Q: What does revPBE give for monoclinic NiPtPdAu (Cm) (remark: doubtful: it includes the strain energy of another functional's geometry)?
A: The mixing energy relative to Pt2PdAu and Ni2PdAu in the Pmm2 structure is -25.48 meV per atom.